First-principles data

Crystal  Symmetry  Case  Theory  Remark  Result
NiAg8  #139  +6.75% shear strain between [001] and [100]  EAM (force field)  -  strain energy 12.49 meV per atom; shear stress 3.558 GPa
PtZn  #59  -  PBEsol  -  calculated band gap 0.00 eV
MnFe2Pt2Co5  #123  -  PBEsol+DMFT  -  maximum dynamically screened moment of a d shell in the paramagnetic state 3.520 Bohr magnetons; largest equal-time local magnetic moment of any d shell 3.690 Bohr magnetons
SnPt2S3Se3  P3m1  -0.8% biaxial strain in the (0001) plane  LDA  -  electron band mass 0.46 m0
hexagonal zirconium(II) oxide  #189  at 20 GPa  HSE12s  -  density of states within about 0.2 eV of the Fermi energy 0.015 states/eV per atom
PtNb2S4Se2  #12  +2.4% biaxial strain in the (010) plane  r2SCAN+D3(BJ)  -  density of states within about 0.2 eV of the Fermi energy 0.173 states/eV per atom; strain energy 8.370 meV per atom; direction-averaged in-plane stress σip (positive for tension) 2.607 GPa
Sn2GeSeTe2  #156  -3% biaxial strain in the (0001) plane  PBEsol  -  strain energy 11.83 meV per atom; direction-averaged in-plane stress σip (positive for tension) -1.187 GPa
In3Ga5P6As2  R3m  -  HSE06  -  calculated band gap 1.10 eV
NaCuMnSe2  #8  -1.6% biaxial strain in the (001) plane  MACE-MPA-0 (machine-learned potential)  -  strain energy 2.735 meV per atom; direction-averaged in-plane stress σip (positive for tension) -1.296 GPa
Ba4Sb2S  #139  -  r2SCAN  -  hole effective mass (harmonic mean over directions) 0.670 m0
PtI3  P321  -  PBEsol  -  cell volume per atom 32.8 Å3/atom
FePtCu  #44  spins up-up-down  AM05  -  density of states within about 0.4 eV of the Fermi energy 0.895 states/eV per atom; electron spin polarization in an energy window around EF -6.46 %; maximum site-projected spin moment 2.842 Bohr magnetons; energy difference E − E(ferromagnetic start) 150.2 meV per Fe atom
PtCo4Ni3  #25  -2% biaxial strain in the (010) plane  HISS  -  calculated band gap 0.00 eV
Sn3Ti3CoSeS  #174  -  PBEsol  -  density of states within about 0.2 eV of the Fermi energy 0.909 states/eV per atom
CaIrO3-type magnesium metagermanate  -  -0.5% biaxial strain in the (001) plane  LAK  -  hole effective mass (harmonic mean over directions) 1.615 m0; strain energy 0.793 meV per atom; direction-averaged in-plane stress σip (positive for tension) -2.245 GPa
Ba2AgLiTe2F2  #115  +6.75% shear strain between [001] and [100]  evGW@r2SCAN  -  calculated minimum direct energy gap 3.666 eV; median optical transition energy 6.627 eV
Pb2Zn5S5Se2  R3m  -  AM05  -  calculated band gap 0.52 eV
Hf10Al6N  #162  -  r2SCAN  -  density of states within about 0.4 eV of the Fermi energy 0.684 states/eV per atom
CrRu2Pt6  C2/m  -  r2SCAN  not the ground state; doubtful  total magnetic moment per atom 0.05 Bohr magnetons per atom
As2S2Te  #139  on the lattice of Sb2S2Te  r2SCAN  -  density of states within about 0.2 eV of the Fermi energy 0.419 states/eV per atom
Ag2Li2TiS4  #39  -  PET-OMat-S (machine-learned potential)  -  polycrystalline shear wave velocity 2.059 km/s; Debye temperature derived from elastic moduli 246.0 K
HfSiC2  #186  -  LDA  -  hole effective mass (harmonic mean over directions) 0.395 m0
Co2GaGe  #225  +1.5% uniaxial strain along [111]  PET-OMat-S (machine-learned potential)  -  strain energy 1.082 meV per atom; tension-positive uniaxial stress 1.806 GPa
Cs2NaNF6  #225  at 9 GPa  r2SCAN  -  cell volume per atom 13.6 Å3/atom